Computed values

Au1 Ba2 Ga1 (space group R3m, no. 160) by r2SCAN meta-GGA -> density 5.43 g/cm³, cohesive energy 3.17 eV/atom, states at Fermi level 0.637 per eV per atom